[HSE06-D3//r2SCAN+rVV10] SiF2 on trimethylsilylated α-cristobalite SiO2(101) (2.4 OSiMe3 and 2.4 OH per nm²), coverage 0.61 per nm², intact (remark: not checked against measurements; distant slab atoms move, so it may depend on the cell's size; one of several forms of this termination; at best metastable, as a reacted form is lower in r2SCAN+rVV10): E_slab+ads − E_slab − E_ads,free = -0.72 eV
[rev-vdW-DF2] Mo(110) with adsorbed CF2 and no other surface species or termination layer, coverage 0.89 per nm², intact (remark: the same calculation in r2SCAN+rVV10 missed its lab check; at best metastable, as a reacted form is lower in r2SCAN+rVV10): E_slab+ads − E_slab − E_ads,free = -2.48 eV
[HSE06-D3//r2SCAN+rVV10] atomic F adsorbed on bare monoclinic WO3(001), coverage 0.92 per nm² (remark: not checked against measurements; the program warned about an electronic state; a self-trapped state could be lower; the gap nearly closes, so it's sensitive to the cell and method): E_slab+ads − E_slab − E_ads,free = -0.79 eV, adsorption energy using one-half the total energy of free F2 as the zero = -0.02 eV
[r2SCAN+rVV10] AlEt3 adsorbed on Si0.5Ge0.5(100), with OH on each dimer's Si and H on its Ge, on alternate sides of the row, coverage 0.82 per nm², intact (remark: not checked against measurements; one random arrangement of the alloy; counts from the monomer, though the vapour can be largely dimers; at best metastable, as a reacted form is lower in r2SCAN+rVV10): E_slab+ads − E_slab − E_ads,free = -1.51 eV
[vdW-DF2] Rh(111) with adsorbed TaCl5 and no other surface species or termination layer, coverage 1.01 per nm², intact (remark: the same calculation in r2SCAN+rVV10 missed its lab check): E_slab+ads − E_slab − E_ads,free = -1.61 eV
[r2SCAN+rVV10] SiH3(NiPr2) adsorbate on a fluorinated α-Al2O3(0001) slab, 15.3 bridging F atoms/nm², coverage 0.73 per nm², intact (remark: not checked against measurements): E_slab+ads − E_slab − E_ads,free = -0.45 eV
[optB88-vdW//rev-vdW-DF2] W(110) with adsorbed SiHCl3 (remark: the same calculation in rev-vdW-DF2 missed its lab check; some starts fell apart, so it may be short-lived): chemisorption or physisorption energy (negative if bound) = -0.58 eV, ΔE_f (vs. HCl(g), SiH4(g), H2(g)) = -3.08 eV
[RPBE//rev-vdW-DF2] MoF3 adsorbed on Mo/N-terminated β-Mo2N(001) (remark: the same calculation in rev-vdW-DF2 missed its lab check): chemisorption or physisorption energy (negative if bound) = -3.32 eV, formation energy, ΔE_form, using solid Mo, HF gas and H2 gas as references = -2.37 eV
[vdW-DF2] hexafluorobutadiene adsorbed on bare Ir(111), coverage 0.98 per nm², intact (remark: the same calculation in r2SCAN+rVV10 missed its lab check): E_slab+ads − E_slab − E_ads,free = -1.74 eV
[r2SCAN+rVV10] MgCp2 adsorbed on fluorinated monoclinic HfO2(-111), with 18.3 F per nm², coverage 0.76 per nm², intact (remark: not checked against measurements; partly dissociated, with a bond stretched by over 18%; the surface is metastable, as it has a lower form; a bond of the surface opens): E_slab+ads − E_slab − E_ads,free = -1.05 eV
[vdW-DF2] atomic oxygen on the bare Pt(111) surface, coverage 0.94 per nm² (remark: the same calculation in r2SCAN+rVV10 missed its lab check): E_slab+ads − E_slab − E_ads,free = -4.00 eV, adsorption energy using one-half the total energy of free O2 as the zero = -1.30 eV
[HSE06-D3//r2SCAN+rVV10] SiH3(NiPr2) on hydroxylated bixbyite Y2O3(111) with 3.1 bridging OH per nm², coverage 0.52 per nm², intact (remark: not checked against measurements): E_slab+ads − E_slab − E_ads,free = -1.72 eV
[optB88-vdW//rev-vdW-DF2] Si-terminated PtSi(011) slab (axes b < a < c) carrying adsorbed CO2 (remark: the same calculation in rev-vdW-DF2 missed its lab check): chemisorption or physisorption energy (negative if bound) = -0.52 eV, ΔE_f (vs. H2O(g), CH4(g), H2(g)) = 1.35 eV
[ωB97M-V//r2SCAN+rVV10] ZnMe2 adsorbed on bare monoclinic ZrO2(-111), coverage 0.75 per nm², intact (remark: not checked against measurements): E_slab+ads − E_slab − E_ads,free = -1.22 eV
[r2SCAN+rVV10//rev-vdW-DF2] N2 adsorbed on the Si-terminated C54 TiSi2(111) surface (remark: the same calculation in rev-vdW-DF2 missed its lab check): chemisorption or physisorption energy (negative if bound) = -0.34 eV, ΔE_form (ref. NH3(g) and H2(g)) = 1.65 eV
[rev-vdW-DF2//r2SCAN+rVV10] SiCl4 adsorbed on bare Si(100), with buckled dimers (p(2×2)), coverage 0.85 per nm², intact (remark: the same calculation in r2SCAN+rVV10 missed its lab check; at best metastable, as a reacted form is lower in r2SCAN+rVV10): E_slab+ads − E_slab − E_ads,free = -0.43 eV
[rev-vdW-DF2] adsorbed CH3C(CH2)CH3 on the Ru/Si-terminated (110) surface of CsCl-type RuSi (remark: this method missed its lab check): chemisorption or physisorption energy (negative if bound) = -0.83 eV, ΔE_form (ref. CH4(g) and H2(g)) = 2.46 eV
[optB88-vdW//rev-vdW-DF2] AlH(CH3)2 adsorbed on Al-terminated RuAl(100) (remark: the same calculation in rev-vdW-DF2 missed its lab check): chemisorption or physisorption energy (negative if bound) = -1.97 eV, formation energy, ΔE_form, using solid Al, CH4 gas and H2 gas as references = -0.36 eV
[RPA@PBEsol//r2SCAN+rVV10] AlCl3 on C(111):H (diamond, one H per topmost C), coverage 1.14 per nm², intact (remark: not checked against measurements; counts from the monomer, though the vapour can be largely dimers): E_slab+ads − E_slab − E_ads,free = -0.26 eV
[RPA+rSE@PBEsol//r2SCAN+rVV10] AlMe3 adsorbed on a free monolayer of h-BN, coverage 0.74 per nm², intact (remark: not checked against measurements; counts from the monomer, though the vapour can be largely dimers): E_slab+ads − E_slab − E_ads,free = -0.56 eV
[rev-vdW-DF2] Ru(0001) with adsorbed BHCl2 (remark: this method missed its lab check): chemisorption or physisorption energy (negative if bound) = -2.15 eV, ΔE_f (vs. HCl(g), BH3(g), H2(g)) = -3.93 eV
[r2SCAN+rVV10] pyridine adsorbed on GaN(0001), with NH2 on three in four of the top Ga atoms and NH3 on the rest, coverage 0.95 per nm², intact (remark: not checked against measurements; the slab has an unscreened polarization field): E_slab+ads − E_slab − E_ads,free = -0.53 eV
[ωB97M-V//r2SCAN+rVV10] H2O on NH2/H-terminated AlN(10-10), one NH2 per top Al and one H per top N, coverage 1.08 per nm², intact (remark: not checked against measurements): E_slab+ads − E_slab − E_ads,free = -0.53 eV
[HSE06-D3//r2SCAN+rVV10] AlMe2Cl adsorbed on fluorinated bixbyite In2O3(111), with 3.4 bridging F per nm², coverage 0.56 per nm², intact (remark: not checked against measurements; counts from the monomer, though the vapour can be largely dimers; at best metastable, as a reacted form is lower in r2SCAN+rVV10): E_slab+ads − E_slab − E_ads,free = -2.50 eV